Calculations on SrLaTiMoO6 (space group Pmmm) with DFT (r2SCAN) yield a crystallographic density D_x of 6.20 g/cm3, an energy above the lowest-energy combination of other phases of 59 meV/atom and an E_coh of 6.42 eV/atom.
Calculations on Al2VO4 (space group P-3m1) with r²SCAN+U yield a crystallographic density D_x of 4.15 g/cm3 and an energy above the lowest-energy combination of other phases of 71 meV/atom.
Calculations on Sr2YMnO5 (space group P-42m) with r²SCAN+U yield a crystallographic density D_x of 4.77 g/cm3 and an energy above the lowest-energy combination of other phases of 148 meV/atom.
With DFT (r2SCAN), we obtain for ZrSnGe (space group P4/nmm) a crystallographic density D_x of 7.30 g/cm3, an energy above the lowest-energy combination of other phases of 190 meV/atom, an E_coh of 4.67 eV/atom and an electronic DOS g(E_F) of 0.57 per eV per atom.
With r²SCAN+rVV10, we obtain for MgSnO (space group P3m1) a crystallographic density D_x of 5.64 g/cm3, an energy above the lowest-energy combination of other phases of 457 meV/atom, an E_coh of 4.27 eV/atom and an electronic DOS g(E_F) of 0.21 per eV per atom.
Calculations on MgWMo2Se6 (space group P-1) with r²SCAN+rVV10 yield a crystallographic density D_x of 7.12 g/cm3, an energy above the lowest-energy combination of other phases of 111 meV/atom and an E_coh of 4.57 eV/atom.
Calculations on CoSbF6 (space group P-3) with r²SCAN+U+rVV10 yield a crystallographic density D_x of 4.51 g/cm3.
With r²SCAN+U, we obtain for MgNiCoO4 (space group Imma) a crystallographic density D_x of 4.88 g/cm3 and an energy above the lowest-energy combination of other phases of 42 meV/atom.
With r²SCAN+rVV10, we obtain for GdBi3O6 (space group P-1) a crystallographic density D_x of 9.21 g/cm3, an energy above the lowest-energy combination of other phases of 44 meV/atom and an E_coh of 4.83 eV/atom.
Calculations on Ba3SrCu2Se4 (space group P-1) with DFT (r2SCAN) yield a crystallographic density D_x of 5.13 g/cm3, an energy above the lowest-energy combination of other phases of 55 meV/atom, an E_coh of 4.43 eV/atom and an electronic DOS g(E_F) of 0.06 per eV per atom.
With DFT (r2SCAN), we obtain for Fe2Ni2Ir (space group C2/m) a crystallographic density D_x of 11.63 g/cm3, an energy above the lowest-energy combination of other phases of 63 meV/atom, an E_coh of 5.25 eV/atom and an electronic DOS g(E_F) of 0.65 per eV per atom.
Calculations on MoCoP2 (space group P63/mmc) with DFT (r2SCAN) yield a crystallographic density D_x of 6.90 g/cm3, an energy above the lowest-energy combination of other phases of -13 meV/atom, an E_coh of 4.89 eV/atom and an electronic DOS g(E_F) of 0.46 per eV per atom.
Calculations on LaY2GaO6 (space group Pna21) with DFT (r2SCAN) yield a crystallographic density D_x of 5.52 g/cm3, an energy above the lowest-energy combination of other phases of 26 meV/atom and an E_coh of 6.61 eV/atom.
With DFT (r2SCAN), we obtain for SnGe (space group R-3m) a crystallographic density D_x of 5.51 g/cm3, an E_coh of 3.54 eV/atom and an electronic DOS g(E_F) of 0.007 per eV per atom.
Calculations on Cs3RbAu4 (space group Im-3m) with DFT (r2SCAN) yield a crystallographic density D_x of 6.95 g/cm3, an energy above the lowest-energy combination of other phases of 11 meV/atom and an E_coh of 2.40 eV/atom.
Calculations on Cu2HgRuSe4 (space group P21) with r²SCAN+rVV10 yield a crystallographic density D_x of 7.91 g/cm3, an energy above the lowest-energy combination of other phases of 57 meV/atom and an electronic DOS g(E_F) of 0.09 per eV per atom.
With r²SCAN+U, we obtain for VO2 (space group P21/c) a crystallographic density D_x of 4.16 g/cm3 and an energy above the lowest-energy combination of other phases of 17 meV/atom. Experimentally, it has a density of 4.65 g/cm³.
With DFT (r2SCAN), we obtain for IrVO3 (space group P-31m) a crystallographic density D_x of 9.37 g/cm3, an energy above the lowest-energy combination of other phases of 75 meV/atom, an E_coh of 5.87 eV/atom and an electronic DOS g(E_F) of 0.41 per eV per atom.
Calculations on Mn5CP2 (space group C2/m) with r²SCAN+rVV10 yield a crystallographic density D_x of 6.37 g/cm3, an energy above the lowest-energy combination of other phases of 44 meV/atom, an E_coh of 4.43 eV/atom and an electronic DOS g(E_F) of 0.07 per eV per atom.
Calculations on Cr2NbO6 (space group Pbcn) with r²SCAN+U yield a crystallographic density D_x of 5.23 g/cm3, an energy above the lowest-energy combination of other phases of 18 meV/atom and an electronic DOS g(E_F) of 0.21 per eV per atom.
Calculations on InZrN (space group P4/nmm) with DFT (r2SCAN) yield a crystallographic density D_x of 6.59 g/cm3, an energy above the lowest-energy combination of other phases of 227 meV/atom, an E_coh of 5.37 eV/atom and an electronic DOS g(E_F) of 0.30 per eV per atom.
Calculations on LiCa6Ni3O12 (space group C2) with DFT (r2SCAN) yield a crystallographic density D_x of 4.18 g/cm3 and an E_coh of 5.16 eV/atom.
With DFT (r2SCAN), we obtain for Ta17CrC9 (space group P3m1) a crystallographic density D_x of 14.57 g/cm3, an energy above the lowest-energy combination of other phases of 36 meV/atom, an E_coh of 8.32 eV/atom and an electronic DOS g(E_F) of 0.22 per eV per atom.
With DFT (r2SCAN), we obtain for CoSi (cobalt monosilicide) (space group P21/c) a crystallographic density D_x of 6.86 g/cm3, an energy above the lowest-energy combination of other phases of 22 meV/atom, an E_coh of 5.15 eV/atom and an electronic DOS g(E_F) of 0.20 per eV per atom. As measured, CoSi (cubic, P213) has a density of 6.65 g/cm³.